crystal, symmetry, theory, remark, formation enthalpy [eV/atom]
Li4Cd2SiGeO8, "Pm, no. 6", r²SCAN+D3(BJ), doubtful: it includes the strain energy of another functional's geometry, -2.21